## polar o-phase (Pca21) ZrO₂ (101) film with 12 layers of metal ions and vacuum on both sides, polar axis along c, 1×2 supercell, 1 O²⁻ transferred from the negative to the positive surface per 74 Å²
r2SCAN+rVV10 results
remark: not checked against measurements
average bond length of 2-fold coordinated O at the positive polar surface: 2.01 angstrom
average net atomic charge (Bader) of oxygen with 2 cation neighbors at the polarization's positive face: -1.26 e
average bond length of 3-fold coordinated O at the positive polar surface: 2.14 angstrom
average net atomic charge (Bader) of oxygen with 3 cation neighbors at the polarization's positive face: -1.33 e

## the gas-phase dissociative ionization e⁻ + AlMe2(AsH3) → AlMe2⁺ + AsH3 + 2 e⁻
CCSD(T)//ωB97X-D3(BJ) results
remark: not checked against measurements
thermochemical reaction threshold ΔE(0 K): 6.45 eV

## L21 Cu₂HfAl
RPBE results
remark: not checked against measurements
ρ₀λ product (constant mean free path approximation): 12.1 ×10⁻¹⁶ Ω m²

## F-loss channel forming Si(GeH₃)F₂⁻ in DEA to gaseous Si(GeH₃)F₃
r2SCAN-D4//ωB97X-D3(BJ) results
remark: not checked against measurements
thermochemical reaction threshold ΔE(0 K): 4.70 eV

## reaction 31 Mo(s) + Mo(PhEt)2(g) → 16 Mo2C(s) + 10 H2(g), PhEt: ethylbenzene
optB88-vdW//rev-vdW-DF2 results
remark: this method missed its lab check, putting depositions too far uphill
ZPE-uncorrected reaction energy (electronic energies only): -8.04 eV
Gibbs reaction energy at 200 °C, all gases at 1 bar each: -15.63 eV
Gibbs reaction energy at 300 °C, all gases at 1 bar each: -16.67 eV
Gibbs reaction energy at 400 °C, all gases at 1 bar each: -17.76 eV

## zinc-blende SiGe (F-43m, no. 216), substitutional S impurity at the Si site, ordered alloy, total magnetic moment 0 μB for q = +2 and 1 μB for q = +1
DD-r2SCAN results
remark: such barriers missed their lab check, and real ones can be far lower
hole capture barrier Eb (classical, CCD, initial charge state q = +1): 0.76 eV
nonradiative hole capture barrier in the Marcus approximation, charge state +1 before capture: 0.72 eV

## Sc(cyclo[CCHCHCHCH]) adsorbed on Sc/Si-terminated ScSi(010) (axes c < a < b)
rev-vdW-DF2 results
remark: this method missed its lab check; the program warned about an electronic state
formation energy referenced to solid Sc and gas-phase CH₄ and H₂: 4.76 eV

## reaction Co(iPr-amd)2* + O* → Co(iPr-amd)* + CH3CH(CH3)NC(CH3)(O)NCH(CH3)CH3* on Co(0001), iPr-amd: N,N'-diisopropylacetamidinate
rev-vdW-DF2 results
remark: this method missed its lab check; the barrier may be far too high, as the path may not begin at the reactant's lowest pose; only an estimate, as no saddle converged
reaction barrier referenced to the separately adsorbed reactants: 2.89 eV

## reaction Co(tmeda)Cl* + AlH(CH3)2Cl* → Co(tmeda)(CH3)Cl* + AlH(CH3)Cl* on Al/Co-terminated CoAl(110), tmeda: tetramethylethylenediamine
rev-vdW-DF2 results
remark: this method puts whole depositions too far uphill
energy of reaction with all species adsorbed separately: -0.07 eV

## WBr5 adsorbed on W(110)
r2SCAN+rVV10//rev-vdW-DF2 results
remark: the same calculation in rev-vdW-DF2 missed its lab check on binding energies; some starts fell apart, so it may be short-lived
Gibbs adsorption energy within the harmonic approximation at 200 °C and 10 Pa: -5.29 eV
Gibbs adsorption energy within the harmonic approximation at 300 °C and 10 Pa: -5.00 eV
Gibbs adsorption energy within the harmonic approximation at 400 °C and 10 Pa: -4.72 eV

## PtSi (Pnma, no. 62), substitutional Ti impurity at the Si site
PBEsol results
remark: the crystal distorts easily, so it may depend on the cell
defect relaxation volume (192-site supercell): 2.8 Å3
d_min(defect–Pt): 2.52 angstrom
Ti defect-atom offset from the site center, Δr: 0.21 angstrom
Bader charge on the Ti point-defect atom: 1.49 e

## Al₃Lu (Pm-3m, no. 221), Lu self-interstitial, after kicking one aluminum atom out of its site
RPBE + defect scattering theory results
remark: not checked against measurements; less reliable, as a host atom has left its site; another form may be the real one
dilute-limit defect resistivity per at.%: 27.7 μΩ cm per at.%

## tetragonal (P42/nmc) Hf0.5Zr0.5O2 with La on 6.25% of the cation sites and compensating vacancies on 1.56% of the O sites, clamped to the polar phase's (111) plane at 0% biaxial strain, in its own lowest orientation, one quasi-random Hf15Zr15La2O63 cell
LDA results
remark: not checked against measurements; the tetragonal cell is distorted, and is tetragonal only on average
mean optical dielectric constant: 5.33

## gas-phase reaction SnMe → Sn + Me
PBE0-D3(BJ) results
remark: spin-orbit coupling is treated only roughly
d(Sn-C) to the leaving ligand in the reactant: 2.191 angstrom
total Wiberg-Mayer bond order to the leaving ligand: 0.96
inverse compliance constant of the breaking bond: 176 N/m
QTAIM charge of the leaving ligand in the reactant: -0.44 e
De (frozen fragment geometries): 263 kJ/mol

## AlN, Al on the N site, charge 0, spin 1, about C3v symmetry, nucleus: N with 4 Al at 1.86 to 1.92 Å, 3.4 Å from the atom with the most spin, mean of 3 alike
HSE06 results
nitrogen-14 hyperfine interaction tensor eigenvalue closest to zero: 1.29 MHz
¹⁴N principal hyperfine coupling constant (middle by magnitude): 1.38 MHz
A(¹⁴N) principal value (largest in magnitude): 2.99 MHz
part of the ¹⁴N hyperfine constant a_iso due to core-electron spin polarization: -0.43 MHz

## AlH₃(N(CH₃)₃)* → AlH₂(N(CH₃)₃)* + H* on Al/Rh-terminated RhAl(110)
r2SCAN+rVV10//rev-vdW-DF2 results
remark: the same calculation in rev-vdW-DF2 missed its lab check; it probably has a faster way to split
Ea from the adsorbed reactant: 0.07 eV
energy of the activated complex relative to the reactant in the gas phase: -3.56 eV

## the reactant complex of the gas-phase reaction MoOF4 + SiH(OSiH3)3 → MoH(O)F3 + SiF(OSiH3)3, singlet; second reactant: a molecular model of a hydride; surface modeled: silica
ωB97M-V//ωB97X-D3(BJ) results
remark: not checked against measurements
298 K enthalpy referenced to the isolated reactants: -59.4 kJ/mol

## O3≡Si• dangling bond near the SiO₂/Si₀.₅Ge₀.₅(001) interface, with the Si₀.₅Ge₀.₅ pseudomorphically strained to Si, 3.6 Å into the amorphous SiO2 from interface 2, total charge 0, reaction: Si• + HF → Si-F + H
r2SCAN results
remark: one path at one site in one model; the released atom ends up bonded, not free; not checked against measurements
IS energy referenced to the separated reactants, neutral dangling bond and gas-phase HF: -0.45 eV
E(separated products) − E(separated reactants): -1.05 eV

## the gas-phase dissociation RuOCl → RuO + Cl
B2GP-PLYP-D3(BJ)//ωB97X-D3(BJ) results
remark: not checked against measurements; a ground state's spin is unsure
bond dissociation energy at 0 K: 3.59 eV

## sapphire (Al₂O₃), Al vacancy complexed with a substitutional F impurity at the O site, charge -1, spin 1/2, about C1 symmetry, nucleus: Al with 6 O at 1.83 to 1.99 Å, 1.93 Å from the atom with the most spin
HSE06 results
remark: the isotropic part lacks core polarization
isotropic ²⁷Al HFCC: -23.6 MHz
b(²⁷Al) = (A∥ − A_iso)/2: 1.24 MHz

## single Rh adatom at an Cu-substituted B-type step of Rh(111), with every second edge atom replaced by Cu
transition-state theory on RPBE with PBEsol's prefactor results
remark: the same calculation in r2SCAN+rVV10 missed its lab check on barriers; the adatom is metastable, as it's lower once it enters or rearranges the surface; the added element's arrangement is assumed
hop frequency per pathway along the bottom of the step at 25 °C: 650 s⁻¹
hop frequency per pathway along the bottom of the step at 100 °C: 51000 s⁻¹
hop frequency per pathway along the bottom of the step at 250 °C: 7.4e+06 s⁻¹
hop frequency per pathway along the bottom of the step at 400 °C: 1.2e+08 s⁻¹

## methylated a-SiO₂ representing SiOCH, with surface densities of 2.8 nm⁻² for Si-CH₃ and 1.4 nm⁻² for OH, dicarbonyl(cyclopentadienyl)(ethyl)ruthenium adsorbed on a full inhibitor layer of (dimethylamino)trimethylsilane (bound by SiMe3(NMe2) + H* → SiC3H9* + C2H7N; 0.7 per nm²), 1.45 nm² periodic slab, gas held at 10 Pa
transition-state theory on optB88-vdW//r2SCAN+rVV10 results
remark: not checked against measurements; one patch of a glass that a learned potential made; the slab may have a lower form; with estimated vibrations
log10 of the equilibrium site occupancy (fraction of sites) by the intact molecule at 250 °C, neglecting reactions: -6.8

## a-In-Zn-O (cation ratio In:Zn = 1:3), O atom (bonded to 1 In and 3 Zn; 3.47 Å from the defect) at an O vacancy (charge 0; the missing O was bonded to 2 In and 2 Zn; nearest metals Zn at 1.6 Å, In at 2.0 Å, Zn at 2.2 Å, In at 2.6 Å and Zn at 2.7 Å)
r2SCAN results
remark: such values missed their lab check; a learned potential made the glass; it may ionize in a larger cell
nuclear quadrupole coupling constant C_Q of ¹⁷O: -1.61 MHz
EFG asymmetry parameter η: 0.33

## SiMe3(NMe2) adsorbed on Ge(100)-(2×1), with one H on each dimer atom, adsorbed without dissociation, 0.78/nm²
rev-vdW-DF2//r2SCAN+rVV10 results
remark: not checked against measurements
adsorption energy (negative if bound): -0.44 eV